Calculated properties

Task: estimate the DFT (r2SCAN) result for Ru at the Σ13 symmetric tilt grain boundary of fcc Cu with boundary plane (320) and tilt axis [001] (lowest-energy site, one solute atom per 0.69 nm²).
Answer: d_min(Ru-Cu) at the Ru solute 2.66 Å, q_Bader of the Ru solute -0.15 e, magnetic moment of the Ru solute (Hirshfeld) 0.80 μB and Voronoi volume VV of solute Ru 13.6 Å^3